Simulation summary

With r²SCAN+U and HSE06, we obtain for monoclinic cesium chromium vanadium oxide CsCrV2O7 (P2/c) a strongest infrared line of 473 cm-1, a strongest infrared line's intensity of 1905 km/mol, a total infrared intensity of 9167 km/mol and a highest polar longitudinal frequency of 1037 cm-1.
Calculations on orthorhombic barium germanide Ba2Ge (Pnma) with r2SCAN yield a percent change of axes for 1 percent of volume (a) of 0.45, a percent change of axes for 1 percent of volume (b) of 0.32 and a percent change of axes for 1 percent of volume (c) of 0.24.
With r2SCAN, we obtain for K2NiF4-type Ba2SnO4 (at 300 K) a lattice thermal conductivity of 6.1 W/(m K), an isotopically pure lattice thermal conductivity of 6.1 W/(m K), a lattice thermal conductivity in 100 nm grains of 3.9 W/(m K), a lattice thermal diffusivity of 2.9 mm²/s, an isochoric heat capacity of 2.14 MJ/(m³ K) and a heat capacity weighted anharmonic linewidth percent of frequency of 2.3.
With r2SCAN, we obtain for SrCaTi2O6 (Pmc21) a mean phonon frequency (Sr) of 141 cm-1, a mean phonon frequency (Ca) of 180 cm-1, a mean phonon frequency (Ti) of 309 cm-1 and a mean phonon frequency (O) of 402 cm-1.
With r²SCAN+U, we obtain for tetragonal magnesium cobalt vanadium oxide Mg14CoVO16 (P4/mmm) (at 300 K) a median free path (heat carriers) of 180 nm, a median speed (heat carriers) of 5.9 km/s and a median lifetime (heat carriers) of 32 ps.
Calculations on Y2BiO2 (I4/mmm) with r2SCAN (remark: may be too low, without LO-TO splitting) yield a highest phonon frequency of 607 cm-1.
With r2SCAN, we obtain for monoclinic MgAl2TeS6 (C2/c) (at 600 K) a frequency below which heat is carried in 100 nm grains (50%) of 49 cm-1 and a frequency below which heat is carried in 100 nm grains (90%) of 214 cm-1.
With HSE06 with spin–orbit coupling, we obtain for holes in monoclinic Zn3Te2Se (Cc) a highest power factor over relaxation time (300 K) of 6.0 ×10¹⁰ W/(m K² s), a highest power factor over relaxation time (600 K) of 17 ×10¹⁰ W/(m K² s) and a highest power factor over relaxation time (900 K) of 31 ×10¹⁰ W/(m K² s).
Calculations on monoclinic calcium nickel ruthenium oxide CaNiRuO6 (C2) with r²SCAN+U (remark: may be too low, without LO-TO splitting) yield a highest phonon frequency of 710 cm-1.
With r²SCAN and r²SCAN+rVV10, we obtain for orthorhombic Cs3OCl (Pnma) a highest polar longitudinal frequency of 325 cm-1.
Calculations on holes in tetragonal barium cadmium germanide BaCd2Ge2 (I4/mmm) with r²SCAN with spin–orbit coupling (remark: The undoped crystal's own electrons and holes change the coefficient by 10 μV/K or more up to 10²¹ per cm³ at 300 K, up to 10²¹ at 600 K and up to 10²¹ at 900 K, and the second set's often at heavier doping and lower temperature too. Those values, of which some even have their sign reversed, hang on the overlap, and on giving electrons and holes the same relaxation time. r2SCAN can close a real gap) yield a Seebeck coefficient at 900 K (doping 1e+18 per cm³) of -7 μV/K, a Seebeck coefficient at 900 K (doping 1e+19 per cm³) of -7 μV/K, a Seebeck coefficient at 900 K (doping 1e+20 per cm³) of -5 μV/K and a Seebeck coefficient at 900 K (doping 1e+21 per cm³) of 8 μV/K.
Calculations on holes in orthorhombic SrCaZnSbP (Cmc2_1) with r²SCAN with spin–orbit coupling (remark: The undoped crystal's own electrons and holes change the coefficient by 10 μV/K or more up to 10¹⁸ per cm³ at 600 K and up to 10¹⁹ at 900 K, and the second set's often at heavier doping and lower temperature too. Those values hang on the gap, and on giving electrons and holes the same relaxation time. r2SCAN usually makes a gap too narrow. HSE06 gives these bands a gap of 0.61 eV) yield a Seebeck coefficient at 900 K (doping 1e+18 per cm³) of 120 μV/K, a Seebeck coefficient at 900 K (doping 1e+19 per cm³) of 202 μV/K and a Seebeck coefficient at 900 K (doping 1e+20 per cm³) of 134 μV/K.